Computed values

a 180° wall with an (010) wall plane in the polar o-phase (Pca2_1) of ZrO2 (Pbca-like wall (tetragonal mode reversed, polar layers in register), εa = 0%, εb = +3%) was studied in LDA on r2SCAN+rVV10 geometries (remark: not checked against measurements), where its domain wall formation energy per unit area equals -2.4 mJ/m².

a 180° wall with an (010) wall plane in the polar o-phase (Pca2_1) of Hf0.806Ce0.194O2 (tetragonal order parameter not reversed, polar layers in phase, one randomly generated arrangement with 216 sites) was studied in HSE06 on r2SCAN+rVV10 geometries (remark: not checked against measurements; a layer may have turned towards the monoclinic phase; the walls aren't all flat), where its domain wall formation energy per unit area equals 174 mJ/m².

Within r2SCAN+rVV10, the 180° DW parallel to (11-20) in R3c LiNbO3 (Y-wall, -2% biaxial strain in the plane normal to the polar axis) (remark: not checked against measurements) is found to have a domain wall formation energy per unit area of 187.8 mJ/m², an Ea for one-step motion of the whole domain wall, per unit area of 50.9 mJ/m², an electric field that suppresses the barrier to collective motion of the entire domain wall at 0 K of 6.4 MV/cm, a polarisation difference between the two domains separated by the wall of 174.6 μC/cm², a dilation across the domain wall of -1 pm and a largest Bloch-like polar displacement in the wall of 0.03 Å.

the 180° domain wall on (010) in polar orthorhombic (Pca21) Hf0.833Y0.083Nb0.083O2 (with the tetragonal pattern kept and the polar layers in register, one random arrangement of 216 sites) was studied in LDA on r2SCAN+rVV10 geometries (remark: not checked against measurements; a lower form on the path isn't counted), where its domain wall formation energy per unit area equals 398 mJ/m².